DFT results

At the B2GP-PLYP-D3(BJ)//ωB97X-D3(BJ) level, the ionizing collision of an electron with a free SiHF₂ molecule producing SiF₂ + H⁺ + 2e (remark: not checked against measurements) shows a thermochemical threshold energy at 0 K of 15.33 eV. At the B2GP-PLYP-D3(BJ)//ωB97X-D3(BJ) level, the electron-attachment-induced cleavage of vapor-phase ZnCl₂(PH₃) into neutral ZnCl(PH₃) and the atomic chlorine anion (remark: not checked against measurements) shows a thermochemical threshold energy at 0 K of 0.99 eV. According to PBE0-D3(BJ)//ωB97X-D3(BJ), the electron-induced fragmentation of a free Ru(OAc) molecule into a singly charged ruthenium cation, neutral OAc and 2 outgoing electrons (remark: not checked against measurements; an atom's spin-orbit lowering may be too small) has a thermochemical threshold energy at 0 K of 10.73 eV. According to PBE0-D3(BJ)//ωB97X-D3(BJ), the gas-phase dissociative ionization e⁻ + GaCl2(OtBu) → GaCl2⁺ + OtBu + 2 e⁻ (remark: not checked against measurements) has a thermochemical threshold energy at 0 K of 11.73 eV. According to B2GP-PLYP-D3(BJ)//ωB97X-D3(BJ), the gas-phase ion-pair formation e⁻ + Ga(SiH3)2 → Ga(SiH3)⁺ + SiH3⁻ + e⁻ (remark: not checked against measurements) has a thermochemical threshold energy at 0 K of 7.55 eV. At the ωB97M-V//ωB97X-D3(BJ) level, the As⁻ + F channel of DEA to gaseous AsF (remark: not checked against measurements) shows a thermochemical threshold energy at 0 K of 3.43 eV. At the ωB97M-V//ωB97X-D3(BJ) level, the gas-phase dissociative ionization e⁻ + IrCp(CO)(PH3) → IrCp(CO) + PH3⁺ + 2 e⁻ (remark: not checked against measurements; a ground state's spin is unsure) shows a thermochemical threshold energy at 0 K of 12.27 eV. According to PBE0-D3(BJ)//ωB97X-D3(BJ), the gas-phase dissociative ionization e⁻ + Fe(CO)4(CNMe) → Fe(CO)4⁺ + CNMe + 2 e⁻ (CNMe: methyl isocyanide) (remark: the double hybrid and the other functionals disagree; a ground state's spin is unsure) has a thermochemical threshold energy at 0 K of 9.09 eV. At the ωB97M-V//ωB97X-D3(BJ) level, the gas-phase dissociative ionization e⁻ + InH(OtBu) → InH⁺ + OtBu + 2 e⁻ (remark: not checked against measurements) shows a thermochemical threshold energy at 0 K of 9.92 eV. At the B2GP-PLYP-D3(BJ)//ωB97X-D3(BJ) level, the gas-phase dissociative ionization e⁻ + BH(OtBu) → B(OtBu)⁺ (as loosely held pieces) + H + 2 e⁻ (remark: not checked against measurements) shows a thermochemical threshold energy at 0 K of 10.35 eV. According to r2SCAN-D4//ωB97X-D3(BJ), the gas-phase electron-impact dissociative ionization e + Rh(CO)(N₂) → Rh(CO)⁺ + N₂ + 2e (remark: not checked against measurements) has a thermochemical threshold energy at 0 K of 8.95 eV. According to CCSD(T)//ωB97X-D3(BJ), the gas-phase dissociative electron attachment e⁻ + CH2=CMeCOOMe → CH3C(CH2)CO⁻ + OCH3 (parent molecule: methyl methacrylate) (remark: not checked against measurements; a ground state's spin is unsure) has a thermochemical threshold energy at 0 K of 3.72 eV.